Compound & Symmetry & Functional & Remark & net magnetization [μ_B/atom] \\
\hline
Mg$_{15}$HgSn$_{16}$As$_{16}$P$_{16}$ & C2 & HSEsol & - & 0.00 \\
CO & Pnma & r²SCAN+rVV10 & - & 0.00 \\
AgCdGaTe$_3$ & Cm & r²SCAN+rVV10 & - & 0.00 \\
KRuP & P4/nmm & r²SCAN+rVV10 & - & 0.00 \\
RbCu$_3$Te$_2$ & C2/m & r²SCAN+rVV10 & - & 0.00 \\
ZrTi$_5$N$_6$ & C2/m & r²SCAN & - & 0.00 \\
CdGaSbTe & Pmn21 & r²SCAN & - & 0.00 \\
Ga7MoSi8O28 & P1 & r²SCAN & the magnetic order is undecided & 0.07 \\
LiNb$_8$O$_{14}$ & Pmc2$_1$ & r²SCAN & the magnetic order is undecided & 0.04 \\
La$_6$MgCo$_2$ & Immm & r²SCAN & - & 0.00 \\
Ba$_2$Sr$_5$B$_4$S$_{13}$ & C2/c & r²SCAN+rVV10 & - & 0.00 \\
Na6ZnO4 & P63mc & r²SCAN+rVV10 & - & 0.00 \\
BaGe$_3$ & P6$_3$/mmc & r²SCAN & - & 0.00 \\
SrAg8Al4 & I4/mmm & r²SCAN+rVV10 & - & 0.00 \\
Ba$_2$Ni$_3$N$_2$ & Aea2 & r²SCAN & the magnetic order is undecided & 0.17 \\
Bi$_2$OSe$_2$ & C2/m & r²SCAN+D4 & - & 0.00 \\